How well do first-principles methods describe Cu2Sb-type Fe2As?

Lattice constant c. Experiment gives 5.98 Å (C38), 5.985 Å (Cu2Sb type), 5.973 Å (Cu2Sb type) and 5.97 Å (Cu2Sb type). Calculations give 5.785 Å with GGA-PBE.